Q: What does GGA-PBEsol give for SrHg2InSb (C2/m, monoclinic)?
A: The mean atomic volume is 27.1 Å^3/atom.

Q: What does GGA-PBEsol give for Fe9Al2Ga (Immm, orthorhombic)?
A: The mean atomic volume is 11.4 Å^3/atom.

Task: estimate the SG4 result for BaYTeSeH (Pmmm, orthorhombic).
Answer: mean atomic volume 27.9 Å^3/atom

Q: What does r²SCAN give for MnAl (Pmma, orthorhombic)?
A: The mean atomic volume is 13.5 Å^3/atom.